DFT results

| Crystal | Space group | Case | Theory | Remark | Result |
|---|---|---|---|---|---|
| triclinic Cu4Mo5O17 | #2 | p-type transport | HSE06 + SOC | The holes are so heavy that they may hop rather than move in bands, which the calculation assumes | Seebeck coefficient at 900 K (doping 1e+18 per cm³) 770 μV/K; Seebeck coefficient at 900 K (doping 1e+19 per cm³) 578 μV/K; Seebeck coefficient at 900 K (doping 1e+20 per cm³) 379 μV/K; Seebeck coefficient at 900 K (doping 1e+21 per cm³) 182 μV/K |
| CrSiF6 | P-1 | at 300 K | r2SCAN+U | - | cubic forces at classical thermal displacements percent of harmonic 15; four phonon percent of heat carrying phonons scattering 24; tunnelling percent of conductivity 7 |
| orthorhombic BaUO4 | #57 | T/K = 300 | r²SCAN | - | frequency below which heat is carried (50%) 52 cm-1; frequency below which heat is carried (90%) 383 cm-1 |
| Y3ONSe2 | C2/m | - | r²SCAN | - | isochoric specific heat at 298 K 0.336 J/(g K) |